DFT results

isolated neutral Mg–Mg diatomic system, lowest electronic state found, head-on collision, vs. center-of-mass energy
functional: scalar-relativistic MP2
remark: not checked against measurements
distance of closest approach (at 1 eV): 2.453 Å
distance of closest approach (at 3 eV): 2.053 Å
distance of closest approach (at 10 eV): 1.500 Å
distance of closest approach (at 30 eV): 1.084 Å
distance of closest approach (at 100 eV): 0.796 Å
distance of closest approach (at 300 eV): 0.573 Å

amorphous In-Ga-Zn oxide (In:Ga:Zn = 2:2:1), O atom (bonded to 1 In, 1 Ga and 1 Zn at 1.86 to 2.11 Å), defect-free, quenched sample 2
functional: r2SCAN with semicore states
remark: such values missed their lab check; a learned potential made the glass
quadrupole coupling C_Q of ¹⁷O: 4.81 MHz

reduced-density amorphous InGaZnO4 (ρ = 5.24 g cm⁻³), O atom (bonded to 2 Ga and 1 Zn at 1.82 to 1.94 Å), sample 8, generated by quenching, no defect introduced
functional: r2SCAN with semicore states
remark: such values missed their lab check; a learned potential made the glass
quadrupole coupling C_Q of ¹⁷O: 6.13 MHz

Si3Ge (P-4m2) with Sb on 6.25% of the Ge sites (7.5×10²⁰ cm⁻³), ordered alloy, periodic array of neutral dopants, at the undoped r2SCAN lattice, no spin-orbit coupling
functional: LAK on r2SCAN geometries
remark: the same calculation in HSE06 missed its lab check; the sampled k-points may miss some valleys
Fermi level above the valence band edge: 1.279 eV
optical effective mass of the electrons: 0.456 m_e
unscreened plasma energy: 1.51 eV

out-diffusion of nitrogen at the stepped (211) surface of iridium, 1.4 × 10¹⁴ N atoms/cm², migration from the most favorable site 2.15–4.3 Å deep to the most favorable one no deeper than 2.15 Å
functional: r2SCAN+rVV10 + harmonic transition-state theory on rescaled rev-vdW-DF2 geometries and vibrations
log10 of the rate constant in s⁻¹ (200 °C): -6.3
log10 of the rate constant in s⁻¹ (300 °C): -2.9
log10 of the rate constant in s⁻¹ (400 °C): -0.5

amorphous Si3N4, surface groups: 4.3 NH2/nm² + 4.3 NH/nm², reaction N-H* + Hf(OtBu)4 → N-Hf(OtBu)3* + tBuOH (Hf(OtBu)4 = tetrakis(tert-butoxo)hafnium) at a full inhibitor layer of butanal (bound by butanal → C4H8O*; 0.9 per nm²), surface cell area 1.16 nm², p = 10 Pa
functional: transition-state theory on ωB97M-V//r2SCAN+rVV10
remark: not checked against measurements; an unconfirmed saddle; its edge-sharing tetrahedra may be unusually reactive; one patch of a glass that a learned potential made; the slab has a lower form; with estimated vibrations
log10 of the reverse rate constant in s⁻¹ (250 °C): 7.2
log10 of the reaction probability per collision (250 °C): -1.3

Sc-doped wurtzite AlN with Sc on 33.3% of cation sites, (0001) film, in-plane biaxial strain -1%, a single quasi-random Al32Sc16N48 configuration
functional: r2SCAN+rVV10
remark: not checked against measurements
longitudinal sound speed along c at open circuit: 9.04 km/s

thermal ALD of RuAl on Al-terminated RuAl(100) from RuH2(PF3)4, then Al(CH3CH(CH2)CH3)3, doses: 10 Pa for 2 s then 100 Pa for 10 s, with 5 s purges
functional: a mean-field microkinetic model on RPBE//rev-vdW-DF2 (worse than guessing on published processes)
remark: this model missed its lab check; growth from the precursor alone may be false; no growth of RuAl; that may be false, as this functional puts deposition too far uphill
net Al growth per cycle (400 °C): 0.00 atoms/nm²
net Ru growth per cycle (400 °C): 0.00 atoms/nm²

ferroelectric LiNbO3 [R3c], Mg_i defect
functional: r²SCAN
remark: the guest may have taken a host atom's site
Bader charge of the Mg atom (defect charge +2): 1.76 e

tetragonal SrNi4Sn2 [I4/mcm], crystal structure from r2SCAN
functional: r2SCAN + Boltzmann transport with a constant mean free path
remark: this method missed its lab check; the bands' parts of the mean Hall coefficient nearly cancel, so unequal scattering could change even its sign
ordinary weak-field Hall coefficient at 295 K (negative if electron-like) (field along a): -0.447 ×10⁻¹⁰ m³/C
ordinary weak-field Hall coefficient at 295 K (negative if electron-like) (field along c): -2.09 ×10⁻¹⁰ m³/C
ordinary weak-field Hall coefficient at 295 K (negative if electron-like) (averaged over directions): -0.996 ×10⁻¹⁰ m³/C

single gas-phase pair of neutral Sb and Au atoms, energetically most favorable electronic state identified
functional: scalar-relativistic r2SCAN
highest occupied orbital energy (0.4 Å apart): -3.18 eV
highest occupied orbital energy (0.45 Å apart): -5.87 eV
highest occupied orbital energy (0.5 Å apart): -6.76 eV
highest occupied orbital energy (0.6 Å apart): -2.69 eV
highest occupied orbital energy (0.7 Å apart): -4.00 eV
highest occupied orbital energy (0.8 Å apart): -5.08 eV

subsurface interstitial N under the Ta(110) surface, 1.6 N atoms/nm², most stable site 2.15 to 4.3 Å deep
functional: rev-vdW-DF2
largest displacement of a host atom: 0.47 Å
strain energy of the host lattice: 0.99 eV

the gas-phase dissociative ionization e⁻ + SrMe → Sr + CH3⁺ + 2 e⁻
functional: CCSD(T)//ωB97X-D3(BJ)
remark: not checked against measurements
thermochemical threshold energy at 0 K: 11.14 eV

zinc-blende GaP [F-43m], vacancy of P, charge 0, spin 1/2, about Cs symmetry, nucleus: P with 4 Ga at 2.35 to 2.37 Å, 2.36 Å from the atom with the most spin, mean of 2 alike
functional: HSE
remark: this charge is never the stable one; the isotropic part lacks core polarization
principal ³¹P hyperfine value (smallest in size): 47.3 MHz
principal ³¹P hyperfine value (middle in size): 48.9 MHz
principal ³¹P hyperfine value (largest in size): 83.5 MHz

otherwise clean Si(001)-2×1 under +3.0% in-plane strain, reaction PH2* → PH* + H* (decomposition of an adsorbed fragment; the group's H moves to a surface Si atom that is two bonds from its site, and its P atom bonds to a surface Si atom that is two bonds from its site) at the two atoms of one dimer (Si-PH2 and Si-H), in-plane supercell area 2.51 nm²
functional: r2SCAN+rVV10
remark: not checked against measurements; a bare dimer is flat rather than buckled in some state; a structure isn't fully relaxed; its electronic state is in doubt; on this stretched face a flat dimer may be lower
reaction energy: -0.42 eV

regular-density glassy SiO2 (structure created by bond switching), one CO2 molecule, bottleneck of one cell, ring = 7 Si + 7 O, d(bottleneck center–nearest atom) = 2.04 Å in the unperturbed host, guest–host d_min = 2.38 Å for C···O
functional: PBE0-D3(BJ) on r2SCAN+rVV10 geometries
remark: not checked against measurements; the glass is a bond-switching model
barrier to permeation (highest point of the easiest path through the glass, relative to the free gas): 1.08 eV
barrier to diffusion (highest point of the easiest path through the glass, relative to the lowest site): 1.47 eV

amorphous In-Ga-Zn oxide (In:Ga:Zn = 10:1:1), In atom (neighbours O at 2.12, 2.12, 2.14, 2.18 and 2.53 Å; H at 2.23 Å; nearest metal In at 3.37 Å; 2.23 Å from the defect) at interstitial H (charge 0; as H on metal; nearest metals Zn at 1.7 Å, In at 2.2 Å, In at 2.8 Å, In at 3.0 Å and Ga at 3.2 Å)
functional: LAK on r2SCAN geometries
remark: a learned potential made the glass; the structure isn't a minimum in HSE06; the isotropic part lacks core polarization; this form is never the stable one in HSE06
isotropic ¹¹⁵In hyperfine coupling: -94.0 MHz
principal ¹¹⁵In hyperfine value (smallest in size): -81.0 MHz
principal ¹¹⁵In hyperfine value (middle in size): -99.0 MHz
principal ¹¹⁵In hyperfine value (largest in size): -103 MHz

vacant O site in amorphous In–Ga–Zn oxide (In:Ga:Zn = 5:1:6), 162-atom cell, configuration 4
functional: HSE06 (relaxed in HSE06)
remark: a learned potential made the glass; not checked against measurements
long-range migration barrier from the deepest site (charge +2): 1.29 eV

ordinary oxygen site in the vicinity of the interface of amorphous Al2O3 on amorphous InGaZnO4, 3.2 Å into the amorphous Al2O3 from interface 1, total charge +1, reaction: O-H → H on another O, sought towards the channel's middle
functional: HSE
remark: one path at one site in one model; the products have a lower arrangement; not checked against measurements
reverse barrier: 0.73 eV
reaction energy (final less initial state): 0.08 eV

interstitial Y in amorphous SiO2, for q = +3, averaged over cells with only the lowest-energy site of each counted
functional: r²SCAN
remark: this method missed its lab check; a learned potential made the glass
distance from Y to its nearest atom: 2.23 Å

Heusler ScCu2Ga [Fm-3m], crystal structure from r2SCAN
functional: r²SCAN
ballistic conductance per area (across the (001) plane): 0.555 ×10¹⁵ S/m²
ballistic conductance per area (across the (110) plane): 0.566 ×10¹⁵ S/m²
ballistic conductance per area (across the (111) plane): 0.600 ×10¹⁵ S/m²

bare CoSi2(111), ending in a Si-Co-Si trilayer, Zr atom (in Cl3Zr; bonded to 3 Cl, and to 4 Si and 3 Co of the surface) of reacted ZrCl4 (split into Cl3Zr (on Co and Si) and Cl (on Co and Si)), coverage 0.91 per nm²
functional: r2SCAN+rVV10
remark: other products may be lower
height above the adsorbate-free surface's top heavy atom: 1.6 Å

Ge-doped Al(111) with 0.25 ML Ge substituted in the surface layer
functional: RPBE
remark: the added element's arrangement is assumed
work function: 4.00 eV

(110) surface of molybdenum with a 2×1 superstructure of oxygen in threefold hollows at half-monolayer coverage, surface Mo atom (bonded to O and 10 Mo, and to O and C of the adsorbate; 1.1 Å below the adsorbate-free surface's top heavy atom) beside intact adsorbed Mo(CO)6, surface concentration Γ = 0.89 nm⁻²
functional: PBEsol ΔSCF on r2SCAN+rVV10 geometries
remark: its lab check passed, but had no case like this; at best metastable, as a reacted form is lower
core-level Mo 3d5/2 binding energy (from the Fermi level, calibrated to one measured line): 228.23 eV
core-level Mo 3d5/2 binding-energy shift (relative to the substrate's own line): 0.34 eV